First-principles data

At the DFT (PBEsol) level, CaYIrRh3 [R3m] (shear strain of +3.6% between the [0001] and [1-100] directions) (remark: without LO-TO splitting) shows a maximum zone-center phonon frequency (no LO-TO splitting) of 266 cm⁻¹.